Calculations on Sr2IrGe (R3m) with LAK (remark: doubtful: it includes the strain energy of another functional's geometry) yield a ΔE_f of -0.55 eV per atom.

Calculations on Ta2NbC2N (Cm) with r2SCAN+rVV10 (remark: doubtful: it includes the strain energy of another functional's geometry) yield a ΔE_f of -0.65 eV per atom.